compound, space group, case, method, result
wurtzite AlN, P63mc, "Li on Al's site next to a vacancy of N, charge 0, spin 1/2, about Cs symmetry", r2SCAN on HSE06 geometries, net spin on all the Al atoms 0.65 electrons; net spin on all the Li atoms 0.07 electrons; net spin on all the N atoms 0.28 electrons
alpha-Al2O3, -, "calcium atom occupying an aluminum lattice site (Ca(Al)), 0 charge state, S = 1/2, symmetry close to C1", PBEsol on HSE06 geometries, net spin on all the Al atoms -0.01 electrons; net spin on all the Ca atoms 0.01 electrons; net spin on all the O atoms 0.99 electrons